First-principles data

[DFT-r2SCAN] IrGaGe (F-43m): heat of formation = -0.3 eV atom⁻¹
[DFT-r2SCAN] half-Heusler TiIrAs (F-43m), +1% biaxial strain in the (001) plane: atomic volume = 17 Å³/atom
[DFT-PBEsol] tetragonal GdSnC (P4/nmm), on the lattice of GdSnO: average nearest-neighbour interatomic distance = 2.573 Å, average of the 4 shortest interatomic distances from the C site = 2.299 Å
[MS2] D019 MoIr3, -1.2% biaxial strain in the (11-20) plane: density of states N(E) averaged over approximately E_F ± 0.2 eV = 0.570 states/eV per atom